Computed values

- TiTaO4 in P-4m2: r2SCAN net magnetization 0.16 μB/atom
- tetragonal ZrCrN$_{2}$ in P4/mmm, no. 123, (001) plane strained biaxially by +1.5%: r2SCAN net magnetization 0.81 μB/atom